First-principles data

V4W5Cr (space group P4/mmm) | r²SCAN | V 3d electron count per atom (filled states) 3.9 | barycentre of the filled part of the V 3d band referenced to the Fermi energy -1.66 eV | W 5d electron count per atom (filled states) 5.0 | barycentre of the filled part of the W 5d band referenced to the Fermi energy -2.33 eV | Cr 3d electron count per atom (filled states) 5.2 | barycentre of the filled part of the Cr 3d band referenced to the Fermi energy -2.02 eV
LaSc3S6 (space group P21/m) | r2SCAN shifted to the HSE06 gap | zero-frequency electronic refractive index 2.70 | electronic part of the relative permittivity (ε$_{el}$) 7.29 | refractive index at 589 nm 2.99 | double refraction at long wavelengths 0.042 | 589 nm birefringence 0.058 | direct absorption onset at α = 1 μm⁻¹ 2.21 eV
Mg$_3$HfIn$_4$ (space group I4/mmm) | r²SCAN | resistivity × MFP, worst axis 17.9 ×10⁻¹⁶ Ω m²
RbKRhF6 (space group P3m1) | r²SCAN | Rh–F nearest-neighbor distance 1.92 Å | Rb–F nearest-neighbor distance 2.88 Å | K–F nearest-neighbor distance 2.89 Å
Na2ErYS4 (space group P2/m) | r2SCAN shifted to the HSE06 gap (remark: 4f levels left out) | direct absorption onset at α = 1 μm⁻¹ 4.09 eV | theoretical absorption onset relative to the band gap 0.84 eV | direct absorption onset at α = 10 μm⁻¹ 4.14 eV | linear absorption coefficient (direct transitions, 589 nm) 0.00 per μm | ideal solar cell efficiency for a 0.5 μm thick absorber with direct absorption only 0.0 %
CaBi6O4(PO4)4 (space group P-1) | r²SCAN | electron effective mass 1.70 m_0
Cu5Au2Zn (space group I4/mmm) | r²SCAN | Re ε$_r$ at 633 nm wavelength -14 | optical dielectric constant (imaginary part, 633 nm) 5.6
Ti$_2$PdPt$_3$ (space group Cmmm) | r²SCAN | magnetic polarization J 0.16 T | spin polarization ratio at the Fermi level 50 %
Eu$_3$Pd$_2$P$_4$ (space group C2/m) | r²SCAN | barycentre of the filled part of the P 3p band referenced to the Fermi energy -3.67 eV
RbCe(SO$_4$)$_2$·H$_2$O (space group P2$_1$/c) | r2SCAN+U | compression modulus 34 GPa
Sr2HgSbP (space group Cmc21) | r2SCAN+rVV10 | b-axis electron effective mass 0.083 m_0 | electron effective mass along the c axis 0.17 m_0 | m$_e$* along a 0.19 m_0
BaPdAg (space group C2/m) | r²SCAN | D(E$_F$) 0.43 per eV per atom
HfRu$_2$Al$_{10}$ (space group Cmcm) | r²SCAN | imaginary part of the dielectric constant due to interband transitions at 3 eV 20 | imaginary part of the dielectric constant due to interband transitions at 5 eV 14
BiIn$_3$S$_6$ (space group P2$_1$/m) | r2SCAN+rVV10 | shear elastic modulus 21.6 GPa | elastic modulus (E) 54.9 GPa | Poisson's ratio ν 0.27 | mass density 5.37 g/cm^3 | incompressibility K 31.9 GPa | universal elastic anisotropy index 1.6
C$_{10}$H$_6$N$_2$O$_4$Se$_2$ (space group P2$_1$/c) | r2SCAN+rVV10 | C 2p electron count per atom (filled states) 2.3 | DOS-weighted average of E − E$_{VBM}$ over occupied C 2p states -6.11 eV | H 1s electron count per atom (filled states) 0.6 | DOS-weighted average of E − E$_{VBM}$ over occupied H 1s states -5.77 eV | O 2p electron count per atom (filled states) 4.6 | DOS-weighted average of E − E$_{VBM}$ over occupied O 2p states -4.35 eV
Au$_2$PdIn (space group F$\bar{4}$3m) | r²SCAN | Re ε$_r$ at 633 nm wavelength -7.3 | optical dielectric constant (imaginary part, 633 nm) 2.7